DFT results

With r2SCAN meta-GGA, we obtain for monoclinic Ba₂CN₂Cl₂ (space group C2/m) (cell parameters taken from Sr₂CN₂Cl₂) a ⟨d_NN⟩ of 2.124 Å and an average distance from the Ba site to its 3 nearest neighbors of 2.657 Å. With DFT (PBEsol), we obtain for trigonal BaY₂Se₃ (space group P-3m1) (cell parameters taken from BaLa₂Se₃) a ⟨d_NN⟩ of 3.033 Å and an average distance from the Y site to its 6 nearest neighbors of 2.975 Å.